Simulation summary

When an In atom (neighbours O at 2.05, 2.07, 2.17, 2.24 and 2.26 Å; nearest metal Ga at 3.11 Å; 2.27 Å from the defect) at an O vacancy (charge +2; the missing O was bonded to 3 In; nearest metals In at 2.3 Å, In at 2.5 Å, In at 2.7 Å, In at 3.2 Å and Ga at 3.5 Å) in melt-quenched amorphous InGaZnO$_{4}$ (quench rate 270 K/ps) is calculated with r2SCAN (remark: not checked against measurements; a learned potential made the glass; without the cell's charged background, about 0.2 eV higher per unit of positive charge; with the core hole its sign may differ), the initial-state contribution to the In 1s binding energy shift from the average over In atoms in the defect-free film is 0.07 eV and the In 1s BE shift (initial state only, same atom, defective minus pristine) is 0.55 eV.